When a neutral rubidium monovacancy (next to 6 O and 3 Pt) in Rb₂PdPtO₄ [Pm, #6] (32-atom cell, chemical potentials of the pure elements) is calculated with PBEsol (remark: doubtful: it relaxed to a cell whose proportions differ from the given one's by over 8%), the ΔEf is 3.14 eV.
When a neutral O vacancy (6-fold site) in orthorhombic La2CoO4 [Cmce] (28-atom cell, from the pure elements) is calculated with HSE06 (remark: doubtful: it includes the strain energy of another functional's geometry), the ΔEf is 4.61 eV.
When a neutral scandium interstitial in MgY₃Sc₃Se₈ [R-3m, #166] (30-atom cell, chemical potentials of the pure elements) is calculated with r2SCAN+D3(BJ)-ATM, the ΔEf is -0.12 eV.
We ran PBEsol on a neutral titanium-on-aluminum antisite in TiNb₅Al₂C₄ [P-3m1, #164] (48-atom cell, chemical potentials of the pure elements) and found that its ΔEf is 1.09 eV.